Computed values

Calculations on the reaction Si2H6(g) + H* → SiH3* + SiH4(g) (exchange with a surface group; the molecule's Si atom gives one of its own H atoms to the leaving group, and takes the surface's) at a surface Si atom on strained Si(001)-2x1:H (+3.0% in-plane, negative for compression) (periodic surface cell, 2.51 nm²) with r2SCAN+rVV10 yield a length of the new Si-Si bond in the product of 2.34 Å and a length of the new Si-H bond in the product of 1.49 Å.